First-principles data

With transition-state theory on HSE06-D3(BJ)//r²SCAN+rVV10, we obtain for tricarbonyl(cycloheptatriene)molybdenum adsorbed on a full inhibitor layer of (dimethylamino)trimethylsilane (bound by SiMe3(NMe2) + H* → SiC3H9* + C2H7N; 2.8 per nm²) on a-SiO2 with an OH site density of 4.1 sites/nm² (1.45 nm² supercell) (remark: not checked against measurements; one patch of a glass that a learned potential made; the slab has a lower form; with estimated vibrations) a log10 of the rate constant of molecular desorption in s⁻¹ (150 °C) of 11.4 and a log10 of the rate constant of molecular desorption in s⁻¹ (250 °C) of 12.7.